First-principles data

DFT-r2SCAN run on RuSiSnY₂ in C2/m, monoclinic finished: reflectance (λ = 450 nm) = 46 %, reflectance (λ = 550 nm) = 44 %, reflectance (λ = 633 nm) = 44 %, reflectance (λ = 650 nm) = 43 %
DFT-r2SCAN run on Ca5Sn2 in Cccm finished: Fermi-level DOS projected onto Ca 3d orbitals (per eV per Ca atom) = 0.14, Fermi-level DOS projected onto Sn 5s orbitals (per eV per Sn atom) = 0.001, Fermi-level DOS projected onto Sn 5p orbitals (per eV per Sn atom) = 0.088